r2SCAN+rVV10 shifted to the HSE06 gap run on K2InGaBr4 (space group P2/m) finished: direct absorption onset at α = 1 μm⁻¹ = 3.60 eV, theoretical blueshift of the absorption onset from the bandgap = 0.29 eV, direct absorption onset at α = 10 μm⁻¹ = 4.12 eV, direct absorption coefficient at 589 nm = 0.00 per μm, limiting efficiency of a 0.5-micrometre-thick solar cell based on the direct absorption spectrum = 1.1 %
r²SCAN run on monoclinic Y3IrGe3 (space group C2/m) finished: reflectance (λ = 450 nm) = 42 %, reflectance (λ = 550 nm) = 41 %, reflectance (λ = 633 nm) = 40 %, reflectance (λ = 650 nm) = 40 %
r²SCAN run on K3EuSi2O7 (space group P63/mmc) finished: number of 3p electrons per silicon atom in filled states = 0.9, silicon 3p band centre (filled states only, valence band top at zero) = -3.93 eV, number of 2p electrons per oxygen atom in filled states = 5.1, oxygen 2p band centre (filled states only, valence band top at zero) = -2.37 eV
r2SCAN+rVV10 run on monoclinic Bi3Sb2 (space group Cm) finished: shear modulus = 20.1 GPa, Young's modulus E = 51.1 GPa, Poisson ratio = 0.27, calculated density = 8.58 g/cm³, bulk modulus B = 33.1 GPa, AU = 2.4